{"formula": "Ca₄AuSnN₂", "sg": "Amm2", "xc": "r2SCAN meta-GGA", "C11 [GPa]": 134, "C12 [GPa]": 20.7, "C13 [GPa]": 36.6, "C22 [GPa]": 114, "C23 [GPa]": 30.1, "C33 [GPa]": 83.7}